DFT results

Crystal & Space group & Case & Functional & Remark & Result \\
\hline
NbSe₂Te₂W & P3m1, #156 & - & DFT (r2SCAN) & - & density of states within about 0.2 eV of the Fermi energy 0.524 states/eV per atom \\
Ti2Cr & Cmcm & +2.4% uniaxial strain along [010] & WC & - & density of states within about 0.2 eV of the Fermi energy 1.539 states/eV per atom \\
ordered W₀.₅Mo₀.₅Ru & I4/mmm, #139 & - & DFT (PBEsol) & - & density of states within about 0.2 eV of the Fermi energy 1.010 states/eV per atom; average Fermi velocity 5.688 10⁵ m/s; G_VRH 136.2 GPa; Hill-averaged Young's modulus 357.4 GPa; elastic constant C11 429.7 GPa; elastic constant C12 258.0 GPa \\
NbV5 & P-3m1 & - & AM05 & - & density of states within about 0.2 eV of the Fermi energy 1.604 states/eV per atom \\
CHf₂Se & P6₃/mmc, #194 & - & DFT (r2SCAN) & - & density of states within about 0.2 eV of the Fermi energy 0.171 states/eV per atom \\
Au₃InSc₄ & R-3m, #166 & -1% biaxial strain in the (10-10) plane & DFT (r2SCAN) & - & density of states within about 0.2 eV of the Fermi energy 0.659 states/eV per atom; strain-induced change in total energy 1.962 meV atom⁻¹; avg. in-plane stress (+ = tension) -1.599 GPa \\
ordered Hf₀.₅Ti₀.₅Au & P4mm, #99 & - & r2SCAN+D3(BJ)-ATM & - & density of states within about 0.2 eV of the Fermi energy 0.486 states/eV per atom; average Fermi velocity 4.624 10⁵ m/s \\
CaPtGeH & P4/nmm & - & rev-vdW-DF2 & - & density of states within about 0.2 eV of the Fermi energy 0.417 states/eV per atom \\
Cd₄Se₄SnTe & R3m, #160 & - & rVV10 & - & density of states within about 0.2 eV of the Fermi energy 0.145 states/eV per atom \\
BaRh₃Sn₂ & P6/mmm, #191 & - & r2SCAN+SOC & doubtful: the k-mesh, or the interpolation on it, may be too coarse & density of states within about 0.2 eV of the Fermi energy 0.311 states/eV per atom \\
Ni₂Si₂Y & I4/mmm, #139 & -1% biaxial strain in the (110) plane & DFT (PBEsol) & - & density of states within about 0.2 eV of the Fermi energy 0.600 states/eV per atom; strain-induced change in total energy 2.309 meV atom⁻¹; avg. in-plane stress (+ = tension) -2.522 GPa \\
MgScZr₂ & P4mm, #99 & - & MS0 & - & density of states within about 0.2 eV of the Fermi energy 1.147 states/eV per atom; average Fermi velocity 2.031 10⁵ m/s \\